Computed values

4H-SiC (P63mc), Rh on Si's site, 4H polytype, charge -1, spin 1, on the hexagonal site of Si, about Cs symmetry, nucleus: C with 3 Si at 1.83 to 1.84 Å and 1 Rh at 2.06 Å, 2.06 Å from the atom with the most spin by HSE (remark: the ground state is unsure) => isotropic ¹³C hyperfine coupling constant 12.1 MHz, ¹³C anisotropic hyperfine parameter b (A∥ = a + 2b) 7.18 MHz, Voronoi spin population of the atom 0.184 electrons, site-projected net spin of s character (PAW sphere) 0.006 electrons, net p-electron spin within the atom's projector augmented-wave sphere 0.082 electrons